{"compound": "CuNaCl2", "space_group": "P4/mmm", "method": "r2SCAN+D3(BJ)", "mean atomic volume [Å3/atom]": 18}
{"compound": "ZrTiSrBaO6", "space_group": "F-43m", "system": "under biaxial strain of -0.8% in the (001) plane", "method": "optB88-vdW", "calculated band-gap energy [eV]": 2.4}
{"compound": "alpha-germanium nitride", "system": "under biaxial strain of +3% in the (11-20) plane, other dimensions fixed", "method": "DFT (PBEsol)", "remark": "doubtful", "E(ε) − E(0) [meV atom⁻¹]": 27.25}
{"compound": "Al6TaNb", "space_group": "Cmmm", "method": "DFT (r2SCAN)", "theoretical density [g cm⁻³]": 5.774, "average nearest-neighbor distance ⟨dNN⟩ [Å]": 2.708, "a-axis lattice constant [Å]": 5.419, "cell length b [Å]": 8.534, "length of lattice vector c [Å]": 5.419, "average of the 12 shortest interatomic distances from the Ta site [Å]": 2.814}
{"compound": "LiCuCl2", "space_group": "R-3m", "method": "DFT (PBE)", "E_f [eV/atom]": -1.0}
{"compound": "Co4FeCrGe2", "space_group": "R-3m", "method": "PET-OMat-S (machine-learned potential)", "mean atomic volume [Å3/atom]": 12}
{"compound": "TlHF2", "space_group": "P4/mmm", "method": "PET-MAD-S 1.6 (machine-learned potential)", "E_f [eV/atom]": -1.1}
{"compound": "Zn3CdO4", "space_group": "P3m1", "method": "DFT (PBEsol)", "a-axis lattice constant [Å]": 3.291, "length of lattice vector c [Å]": 10.87, "theoretical density [g cm⁻³]": 6.069, "average nearest-neighbor distance ⟨dNN⟩ [Å]": 1.983, "distance from oxygen to the closest atom in its first coordination shell [Å]": 1.940, "longest O bond length in the first coordination shell [Å]": 2.196}